Simulation summary

DFT (r2SCAN) run on monoclinic Th2HfO6 (space group P2_1/c) finished: mean atomic volume = 13.9 Å3/atom
DFT (r2SCAN) run on orthorhombic Ba6AuScHf2Ti2O18 (space group Immm) finished: mean atomic volume = 13.7 Å3/atom